Computed values

Task: estimate the PET-OMAD-S (machine-learned potential) result for Ca2HgNBi (space group P4/mmm) (remark: without LO-TO splitting).
Answer: highest optical phonon frequency at Γ 396 1/cm

Q: What does DFT-r2SCAN give for ordered Ca2Pd2Zn0.5Hg0.5 (space group C2/m) (remark: without LO-TO splitting)?
A: The highest optical phonon frequency at Γ is 216 1/cm.

Q: What does r²SCAN+D3(BJ)-ATM give for Ti2SiGeO8 (space group I-4m2) (remark: without LO-TO splitting)?
A: The highest optical phonon frequency at Γ is 987 1/cm.

Q: What does PET-OMAD-S (machine-learned potential) give for ZrAuAl (space group F-43m) (remark: without LO-TO splitting)?
A: The highest optical phonon frequency at Γ is 262 1/cm.

Q: What does DFT-HSE06 give for CdZnSi2As4 (space group I-4) (+2% biaxial strain in the (100) plane, other dimensions held) (remark: without LO-TO splitting)?
A: The highest optical phonon frequency at Γ is 381 1/cm.

Task: estimate the DFT-PBEsol result for WAlS4 (space group Cmmm) (remark: without LO-TO splitting).
Answer: highest optical phonon frequency at Γ 436 1/cm

Q: What does SevenNet-0+D3(BJ) (machine-learned potential) give for BaMg5P4 (space group P-3m1) (remark: without LO-TO splitting)?
A: The highest optical phonon frequency at Γ is 299 1/cm.

Q: What does DFT-r2SCAN give for BaIn2Ga2 (space group I4/mmm) (biaxial ε∥ = +2.4%, (110) plane) (remark: without LO-TO splitting)?
A: The highest optical phonon frequency at Γ is 189 1/cm.